Calculated properties

r²SCAN+rVV10 predicts that orthorhombic InBi [Pnnm, no. 58] has a rigidity modulus of 13 GPa and an elastic modulus (E) of 35 GPa.

r2SCAN gives tetragonal Sr2NbVO6 [I41/amd, no. 141] a rigidity modulus of 107 GPa and an elastic modulus (E) of 266 GPa.

r²SCAN+rVV10 gives monoclinic NiMn2Te4 [P21/c, no. 14] a rigidity modulus of 15 GPa and an elastic modulus (E) of 36 GPa.

r2SCAN gives tetragonal Co3Pd5 [P4/nmm, no. 129] a rigidity modulus of 68 GPa and an elastic modulus (E) of 182 GPa.

r²SCAN+U gives cubic Cs2TlFeF6 [Fm-3m, no. 225] a rigidity modulus of 16 GPa and an elastic modulus (E) of 41 GPa.

PBEsol predicts that tetragonal Ni3Pd5Ag [I4mm, no. 107] has a rigidity modulus of 67 GPa and an elastic modulus (E) of 181 GPa.

r²SCAN+U gives rhombohedral Y2FeMoO6 [R3, no. 146] a rigidity modulus of 65 GPa and an elastic modulus (E) of 173 GPa.

r2SCAN gives tetragonal MnFe4SiB2 [I4/mcm, no. 140] a rigidity modulus of 127 GPa and an elastic modulus (E) of 316 GPa.

r2SCAN gives Co2FeAl [Fm-3m] a rigidity modulus of 120 GPa and an elastic modulus (E) of 302 GPa.

r²SCAN+U gives monoclinic ZnMoO3 [C2/c, no. 15] a rigidity modulus of 74 GPa and an elastic modulus (E) of 199 GPa.

r2SCAN predicts that monoclinic GaSbSe [Pm, no. 6] has a rigidity modulus of 19 GPa and an elastic modulus (E) of 46 GPa.

PBEsol predicts that monoclinic MoMnC [P21/c, no. 14] has a rigidity modulus of 115 GPa and an elastic modulus (E) of 298 GPa.

r²SCAN+U gives rhombohedral CuScO3 [R3c, no. 161] a rigidity modulus of 78 GPa and an elastic modulus (E) of 204 GPa.

r2SCAN gives RhOF [Pmn21] a rigidity modulus of 61 GPa and an elastic modulus (E) of 161 GPa.

r2SCAN predicts that trigonal Ta2NbCo9 [P-3m1, no. 164] has a rigidity modulus of 90 GPa and an elastic modulus (E) of 242 GPa.

r²SCAN+rVV10 gives CaLuAgTe3 [Pnma] a rigidity modulus of 21 GPa and an elastic modulus (E) of 53 GPa.

r2SCAN predicts that ScGaAl2O6 [Cm] has a rigidity modulus of 86 GPa and an elastic modulus (E) of 223 GPa.

PBEsol gives orthorhombic ordered NiSb0.25As0.75 [Cmcm, no. 63] a rigidity modulus of 50 GPa and an elastic modulus (E) of 135 GPa.

r2SCAN gives MgBe12C5N2 [R-3m] a rigidity modulus of 218 GPa and an elastic modulus (E) of 481 GPa.

r²SCAN+U gives monoclinic Y2W2O7 [C2/m, no. 12] a rigidity modulus of 96 GPa and an elastic modulus (E) of 246 GPa.

r²SCAN+rVV10 predicts that tetragonal RbInO2 [I-42d, no. 122] has a rigidity modulus of 14 GPa and an elastic modulus (E) of 39 GPa.

r2SCAN predicts that orthorhombic HfRh2Sn2 [Pmmn, no. 59] has a rigidity modulus of 41 GPa and an elastic modulus (E) of 112 GPa.

r²SCAN+U gives rhombohedral Fe8V7O24 [R3, no. 146] a rigidity modulus of 81 GPa and an elastic modulus (E) of 215 GPa.

r²SCAN+U gives tetragonal Mg7NiO8 [P4/mmm, no. 123] a rigidity modulus of 132 GPa and an elastic modulus (E) of 315 GPa.

r2SCAN predicts that hexagonal CrAs [P63/mmc, no. 194] has a rigidity modulus of 68 GPa and an elastic modulus (E) of 166 GPa.

r2SCAN predicts that cubic NaSrSb [F-43m, no. 216] has a rigidity modulus of 15 GPa and an elastic modulus (E) of 37 GPa.

r2SCAN gives Cs5Ge2TeS6 [P-1] a rigidity modulus of 6 GPa and an elastic modulus (E) of 15 GPa.

PBEsol predicts that tetragonal MgZrV2Ge2 [I4mm, no. 107] has a rigidity modulus of 46 GPa and an elastic modulus (E) of 123 GPa.

r2SCAN predicts that hexagonal Mg2HfCrC2N2 [P63/mmc, no. 194] has a rigidity modulus of 96 GPa and an elastic modulus (E) of 244 GPa.

r2SCAN predicts that ScFeIr2 [Fm-3m] has a rigidity modulus of 92 GPa and an elastic modulus (E) of 241 GPa.

r²SCAN+rVV10 predicts that tetragonal AgMn2AlTe4 [I-4, no. 82] has a rigidity modulus of 14 GPa and an elastic modulus (E) of 38 GPa.

r2SCAN gives WRh [Pmma] a rigidity modulus of 153 GPa and an elastic modulus (E) of 395 GPa.